DFT results

* HfTaB4 (P6/mmm): r²SCAN hyperbolic bandwidth 0.00 eV, chroma √(a*² + b*²) 11, lightness in CIE L*a*b* colour space 80, color coordinate a* 0.00, CIELAB b* 11, plasma energy (minimum over polarisation directions) 7.09 eV
* Mg5PdAl3 (P-62m, hexagonal): r²SCAN hyperbolic bandwidth 0.00 eV, chroma √(a*² + b*²) 1, lightness in CIE L*a*b* colour space 92, color coordinate a* 1, CIELAB b* 0.00, plasma energy (minimum over polarisation directions) 5.58 eV
* C15 LuRh2 (Fd-3m, cubic): r²SCAN hyperbolic bandwidth 0.00 eV, chroma √(a*² + b*²) 4, lightness in CIE L*a*b* colour space 83, color coordinate a* 3, CIELAB b* 3, plasma energy (minimum over polarisation directions) 3.84 eV
* CaZn2Al2 (I4/mmm, tetragonal): r²SCAN hyperbolic bandwidth 0.00 eV, chroma √(a*² + b*²) 3, lightness in CIE L*a*b* colour space 80, color coordinate a* -3, CIELAB b* -2, plasma energy (minimum over polarisation directions) 6.00 eV
* CaIn7Sn (P3m1): r²SCAN hyperbolic bandwidth 0.00 eV, chroma √(a*² + b*²) 1, lightness in CIE L*a*b* colour space 93, color coordinate a* 0.00, CIELAB b* 1, plasma energy (minimum over polarisation directions) 2.90 eV
* BaBi2Sb (P4/mmm): r2SCAN+rVV10 hyperbolic bandwidth 0.00 eV, chroma √(a*² + b*²) 6, lightness in CIE L*a*b* colour space 88, color coordinate a* 1, CIELAB b* 6, plasma energy (minimum over polarisation directions) 6.26 eV
* LuCuAl (P-62m, hexagonal): r²SCAN hyperbolic bandwidth 0.00 eV, chroma √(a*² + b*²) 1, lightness in CIE L*a*b* colour space 78, color coordinate a* 1, CIELAB b* -1, plasma energy (minimum over polarisation directions) 4.09 eV
* Y3TcRu2 (P-3m1, trigonal): r²SCAN hyperbolic bandwidth 0.00 eV, chroma √(a*² + b*²) 9, lightness in CIE L*a*b* colour space 74, color coordinate a* 2, CIELAB b* 9, plasma energy (minimum over polarisation directions) 5.96 eV